DFT results

Calculations on BeCdHg4Zn2Te8 (#8) (under 4 GPa pressure) with r2SCAN0 yield a calculated bandgap energy of 1.81 eV. With HSE, we obtain for MgRh4CoGa2 (#123) (sheared by +2.4% between the [001] and [110] axes) a net spin moment of 0.40 Bohr magnetons per atom. With BLYP, we obtain for CdZn7O8 (#156) a volume per atom of 13.3 A^3/atom. With r²SCAN, we obtain for TiPdPb (#216) a m_h* (harmonic average over directions) of 0.797 m0, an isotropic shear modulus μ (Hill approximation) of 40.91 GPa, a Young's modulus (Voigt–Reuss–Hill average) of 110.1 GPa, an elastic constant C11 of 161.8 GPa and an elastic constant C12 of 97.37 GPa. Calculations on RhCo3N (#221) with r2SCAN+SOC yield a density of electronic states g(E) within roughly 0.2 eV on either side of the Fermi level of 0.910 states/eV per atom, a maximum local spin moment of 1.808 μB and a largest single-atom μ_orb (magnitude) of 0.099 μB. With PBEsol+SOC, we obtain for Ag2Cu2O3 (#141) a largest single-atom μ_orb (magnitude) of 0.006 μB. With MACE-MPA-0 (machine-learned potential), we obtain for Fe6PtPd (#8) a ΔE_f of 0.00 eV/atom. With r2SCAN+rVV10, we obtain for C4H7BrINS2 (Cc) (-4.5% uniaxial strain along [100], other dimensions held) a calculated min. direct gap of 2.820 eV. Calculations on BaZn2Si2O7 (#63) (sheared by +4.5% between the [100] and [001] axes) with DFT-LDA yield an electron effective mass m* of 0.41 m0. With DFT-LDA, we obtain for Co2AuSn (#123) ((100)-plane biaxial strain: -1%) a volume per atom of 13.5 A^3/atom. Calculations on Pb3Si13 (#160) (under 2 GPa pressure) with v2-sregTM yield a density of electronic states g(E) within roughly 0.4 eV on either side of the Fermi level of 0.148 states/eV per atom. With SevenNet-0 (machine-learned potential), we obtain for Sr2Bi2Se7 (#74) a bulk modulus K of 36 GPa. Calculations on HgInTeI (#156) ((0001)-plane biaxial strain: -0.8%) with rVV10 yield a m_h* (harmonic average over directions) of 0.278 m0, an elastic strain energy of 0.531 meV per atom and a direction-averaged in-plane stress σ_ip (positive for tension) of -0.300 GPa. With HSE, we obtain for V10Ru (C2/m) (+1% biaxial strain in the (001) plane) a volume per atom of 13.1 A^3/atom. With GGA-PBEsol, we obtain for RbCuScF6 (#149) (cell parameters taken from RbCuAlF6) a net spin moment of 0.11 Bohr magnetons per atom. With GGA-PBEsol, we obtain for Ca2PdIr3Ge2P2 (#5) a ΔE_f of -0.77 eV/atom. Calculations on CrPd2O6 (#12) (FM) with HSE yield a net spin moment of 0.22 Bohr magnetons per atom. With GGA-PBEsol, we obtain for Li2LaNi (Cmcm) a ΔE_f of -0.02 eV/atom. Calculations on Pd2AgSn6 (#12) with SevenNet-l3i5 (machine-learned potential) yield a ΔE_f of -0.22 eV/atom. Calculations on Sr3CaAg8 (#5) (under 1 GPa pressure) with GGA-PBEsol yield a density of electronic states g(E) within roughly 0.4 eV on either side of the Fermi level of 0.386 states/eV per atom. With rev-vdW-DF2, we obtain for W2VTaS8 (#44) a density of 6.534 g/cm3, a nearest-neighbor distance averaged over all atoms of 2.404 Å, a cell parameter a of 3.209 Å, a b of 24.43 Å, a c-axis lattice parameter of 5.551 Å and an average distance from the Ta site to its 6 nearest neighbors of 2.441 Å. Calculations on Cu7Al (#139) with DFT-LDA yield a density of electronic states g(E) within roughly 0.2 eV on either side of the Fermi level of 0.273 states/eV per atom. With r²SCAN, we obtain for Sc4IrAg2Zn (#166) (under 8 GPa pressure) a calculated bandgap energy of 0.00 eV. With r²SCAN, we obtain for Mn3Se4 (#227) (remark: not the ground state) a spin polarization near the Fermi level of 99.97 %, an isotropic shear modulus μ (Hill approximation) of 16.54 GPa, a Young's modulus (Voigt–Reuss–Hill average) of 45.83 GPa, an elastic constant C11 of 76.76 GPa, an elastic constant C12 of 61.79 GPa and an elastic constant C44 of 27.90 GPa.